Simulation summary

LAK ΔSCF on r2SCAN geometries gives an O atom (neighbours In at 2.06 Å (which has 5 O), In at 2.09 Å (6 O), In at 2.10 Å (5 O)) in amorphous 10:1:1 indium-gallium-zinc oxide (defect-free, quenched sample 1) (remark: not checked against measurements; a learned potential made the glass) a core-level O 1s binding-energy shift (relative to its element's mean in the defect-free film) of 0.02 eV. ωB97M-V/SMD//B3LYP-D4 predicts that the aqueous cleavage of the Al-O bond of Al(OH)2(H2O)-OSi(OH)3 (a cluster model of a silicate of Al) by HF (3 further explicit waters, etchant at 1 mol/L, a path on which the metal first binds the new group) (remark: this method missed its lab check; includes the metal's uptake of water; the metal may hold too few waters; forms with a further bridge, which can be much lower, were left out) has a Gibbs energy of the reactant complex relative to the separated reactants (25 °C) of -10.9 kJ/mol, a Gibbs energy of the first transition state relative to the separated reactants (Al-F forms and H transfer, 25 °C) of 13.0 kJ/mol, a Gibbs energy of the first intermediate relative to the separated reactants (with the bond whole and a new group other than water on the metal, 25 °C) of -45.6 kJ/mol, a Gibbs energy of the second transition state relative to the separated reactants (H transfer, 25 °C) of -15.2 kJ/mol, a Gibbs energy of the second intermediate relative to the separated reactants (with the bond whole and a new group other than water on the metal, 25 °C) of -24.2 kJ/mol and a Gibbs energy of the third transition state relative to the separated reactants (Al-O breaks, 25 °C) of -4.0 kJ/mol. r2SCAN+rVV10 gives isolated Re atom on defective free-standing ML 1T-PtSe₂ (one V_Se, upper Se sublayer) (where it lands from above, in a periodic sheet of 47 atoms) a highest filled level relative to the vacuum (on the atom's side) of -5.79 eV and a lowest empty level relative to the vacuum (on the atom's side) of -4.23 eV. ωB97M-V/SMD//B3LYP-D4 with no outer waters gives the C₃H₈NO₂⁺ cation in water (singlet, protonated at amine N and carboxyl O; ligand, in any protonation state: L-alaninate) an intrinsic atomic orbital charge on the most negative donor atom of -0.58 e and an intrinsic atomic orbital charge on the most positive H of 0.439 e. r2SCAN+rVV10 predicts that the etch step (*O)3SiF + HF(g) → (*O)2SiF2 + *OH (HF breaking the Si-O back bond, with a neighbouring group of the surface as the proton's relay) on amorphous SiO₂ with an OH coverage of 4.1 nm⁻² (at a site where one Si atom starts bonded to F at 1.58, O at 1.60, O at 1.61, O at 1.63 Å, 1.45 nm² cell) (remark: one patch of a glass that a learned potential made; one site of one small amorphous model; the reference surface relaxed to a lower form; the surface is metastable, as it has a lower form) has a length of the new Si-F bond in the product of 1.58 Å, a length of the new O-H bond in the product (shorter of two) of 0.96 Å and a length of the new O-H bond in the product (longer of two) of 0.97 Å. r2SCAN+rVV10 predicts that β-Si₃N₄(0001) with 6.0 NH₂ and 6.0 NH per nm², after replacing 6.0 NH₂ per nm² by F (1.50 nm² cell) (remark: from a provisional projection) has a mean ICOHP of the intact back bonds to N before the modification (surface Si bonded to 1 F of the added atoms) of -8.21 eV and a mean ICOHP of the intact back bonds to N after the modification (surface Si bonded to 1 F of the added atoms) of -8.37 eV. rev-vdW-DF2 gives an ordered monolayer of the sulfonic acid C4H10O3S (R-SO3H → RSO3* + ½ H2, R = butyl) on bare Mo(110) substrate (4.09 molecules per nm², 2 per cell) (remark: not checked against measurements) a reaction energy per molecule (from the uncoated surface and the gas, negative if favourable) of -2.77 eV, a reaction energy per area (from the uncoated surface and the gas, negative if favourable) of -11.3 eV/nm² and a work function of the uncoated surface of 4.84 eV. r2SCAN-D4//ωB97X-D3(BJ) predicts that the reaction AsOBr₂(g) + e⁻ → AsBr₂(g) + O⁻(g) (remark: not checked against measurements) has a thermochemical threshold energy at 0 K of 2.08 eV. r²SCAN gives a Ga atom (bonded to 6 O at 1.91 to 2.19 Å) in a-InGaZnO₄ cooled at a rate of 270 × 10¹² K/s (defect-free, quenched sample 6) (remark: such values missed their lab check; a learned potential made the glass) a quadrupole coupling C_Q of ⁷¹Ga of -5.7 MHz and a field-gradient asymmetry η of 0.66. CCSD(T)//ωB97X-D3(BJ) predicts that the gas-phase dissociative electron attachment e⁻ + Hf(NMe2)(OH)2 → Hf(NMe2)(OH) + OH⁻ (remark: not checked against measurements) has a thermochemical threshold energy at 0 K of 3.61 eV. binary-encounter-Bethe (BEB) theory on Hartree-Fock orbitals with an ωB97M-V threshold predicts that gaseous RhOBr (name: bromooxorhodium) (remark: not checked against measurements; its ionization threshold is unsure; Hartree-Fock's electronic state may differ from DFT's) has a peak total electron-impact ionization cross section of 9.84 Å² and an electron energy at the peak of the ionization cross section of 76 eV. GGA-PBEsol predicts that randomly distributed H_N substitutional defects in dimolybdenum nitride in I4₁/amd (6.2 per 100 lattice sites, or 19% of the N sites) (remark: the perfect host distorts too; even the perfect host changes shape in PBEsol, so it may not keep this structure) has a density of states at the Fermi level of 0.53 states/(eV atom). r²SCAN predicts that Co at the (10-13)[1-210] symmetric tilt grain boundary in hcp Ru (one solute atom per 0.67 nm²) (remark: only its sign was checked against measurements; the host has moments that may be an artifact) has a Rice-Wang change in the work of separation per solute atom (negative if embrittling) (solute left where the cleavage finds it) of -0.37 eV and a change in the work of separation per area (solute left where the cleavage finds it) of -0.09 J/m². r2SCAN+rVV10 with HSE06 band edges predicts that In-site Ga (GaIn) in In₃AlAs₄ in P-43m (an ordered alloy) has an only stable charge of 0.00 e. HISS predicts that a Si monovacancy next to a C monovacancy (VSi–VC) in 4H-carborundum in P6₃mc (on the hexagonal site of Si and the quasi-cubic site of C, net spin 2 μB at charge 0 and 1 μB at charge -1, in a metastable form at charge -1) (remark: the spin is unsure; such values missed their lab check) has a vertical emission energy if radiative (electron capture at charge 0) of 0.89 eV, a vertical photoionization energy (electron release from charge -1) of 1.72 eV, a vertical emission energy if radiative (hole capture at charge -1) of 1.96 eV and a vertical photoionization energy (hole release from charge 0) of 2.79 eV. PBEsol on r2SCAN+rVV10 geometries gives a freestanding HfO₂ membrane with (011) faces and 3 cation layers, derived from the antipolar orthorhombic Pbca polymorph (indexed on a 10.0 × 5.2 × 5.0 Å cell, bare) (remark: not checked against measurements; the film left that phase as it relaxed, and what it became depends on the search) an excess energy per surface area (mean of both faces, relative to the crystal) of 1.324 J/m², an energy relative to the bulk monoclinic (P21/c) phase of 1039.3 meV per cation and a magnitude of the difference between its faces' vacuum levels of 0.00 eV. PBEsol ΔSCF on r2SCAN+rVV10 geometries predicts that a C atom (in CH3; bonded to 3 H, and to Si of the surface) of reacted GaMe3 (split into C2H6Ga (on Si) and CH3 (on Si)) on Si(100)-p(2×2) (clean, buckled dimers) (coverage 0.85 per nm²) (remark: its lab check passed, but had no case like this; other products may be lower) has a core-level C 1s binding energy (from the vacuum level of the adsorbate-free surface, calibrated to one measured line) of 288.87 eV. rev-vdW-DF2 gives Ru(PF3)3 adsorbed on Ru/Si-terminated CsCl-type RuSi(110) (remark: this method missed its lab check) a formation energy (against Ru(s), HF(g), PH3(g) and H2(g)) of -7.50 eV. CCSD(T)//ωB97X-D3(BJ) gives the gas-phase reaction e + Al(CF₃) → Al⁺ + CF₃ + 2e (remark: not checked against measurements) a thermochemical threshold energy at 0 K of 9.06 eV. r²SCAN predicts that interstitial O in amorphous In-Ga-Zn oxide (In:Ga:Zn = 5:1:6) (at a site where it rests at charge 0 as a peroxide ion, with O bonded to Ga at 1.88 Å, In at 2.37 Å, and O bonded to Zn at 2.01 Å, Zn at 2.12 Å, In at 2.36 Å) (remark: a learned potential made the glass; not checked against measurements, and a related check on crystals missed; one site in one model; includes a lasting rearrangement of the glass) has a transition level above valence band (0/-2) of 0.34 eV. RPBE ΔSCF on r2SCAN+rVV10 geometries predicts that a Si atom (in Cl2Si; bonded to 2 Cl, and to Co of the surface) of reacted SiCl4 (split into Cl2Si (on Co) and 2 × Cl (on Co and Si)) on adsorbate-free CoSi₂(111) cut to expose an intact Si-Co-Si sandwich layer (coverage 0.91 per nm²) (remark: its lab check passed, but had no case like this; other products may be lower) has a core-level Si 2p3/2 binding energy (from the Fermi level, calibrated to one measured line) of 101.09 eV and a core-level Si 2p3/2 binding-energy shift (relative to the substrate's own line) of 1.59 eV. RPBE + dilute-defect thermodynamics gives Ru₂Si in Pnma (0.2 at.% excess Si) (remark: the same calculation in r2SCAN missed its lab check on diffusion in compounds; a lower path may exist) an effective activation energy at 300 °C of diffusion by the Ru antisite-vacancy pair, formation plus migration (along c) of 8.12 eV, an effective activation energy at 300 °C of diffusion by the Si antisite-vacancy pair, formation plus migration (along c) of 2.18 eV, an effective activation energy at 300 °C of diffusion by the divacancy, formation plus migration (along c) of 5.49 eV and an effective activation energy at 300 °C of diffusion by the Si interstitial, formation plus migration (along c) of 2.97 eV. HSE06-D3(BJ)//r2SCAN+rVV10 gives the reaction Hf(hfac)3* + F* → Hf vacancy + HfF(hfac)3(g) at a top Hf atom (originally bonded to 6 F) on non-crystalline HfF₄ (1.39 nm² cell) (remark: not checked against measurements; a state may be metastable; crowded by its periodic images; includes a rearrangement of the surface; one site of one small amorphous model) a desorption energy of the etch product of 1.86 eV. rev-vdW-DF2 predicts that SiBr₃* on W(110) (remark: some starts fell apart, so it may be short-lived) has a shortest bond from adsorbate Si to surface W of 2.44 Å, a shortest bond from adsorbate Br to surface W of 2.71 Å and a longest Br-Si bond length within the adsorbate of 2.43 Å.